Calculated properties

## AlInN8Sc2Y4 in No. 6
PBE results
lattice constant a: 5.779 Å
lattice constant b: 3.344 Å
lattice constant c: 10.90 Å
density: 5.606 g/cm³
mean distance to the nearest neighbour: 2.289 Å
β of the conventional cell: 100.5 °

## BrCl3Li4 in No. 12, +1.5% biaxial strain in the (001) plane
PBEsol results
lattice constant a: 12.25 Å
lattice constant b: 3.699 Å
lattice constant c: 6.270 Å
density: 2.544 g/cm³
mean distance to the nearest neighbour: 2.524 Å
shortest distance from Br to its first shell of neighbours: 2.624 Å